First-principles data

the reaction SiF* + H* → HF* + Si* on Mo(110)
functional: r²SCAN+rVV10//rev-vdW-DF2
remark: not checked against measurements
reaction energy for separately adsorbed reactants and products: 2.04 eV

the reaction CO2* → CO* + O* on Ru(0001) precovered with 5.9 CO per nm², 1.02 nm² cell
functional: optB88-vdW//rev-vdW-DF2
remark: not checked against measurements
reaction energy for separately adsorbed reactants and products: -1.31 eV